Simulation summary

We ran GGA-PBEsol on Al4N2AsSb (space group P3m1) (at 5 GPa) and found that its volume is 15.0 Å³/atom.
We ran r²SCAN on orthorhombic BGaO4Pb (space group Pnma) and found that its computed smallest direct gap is 3.726 eV.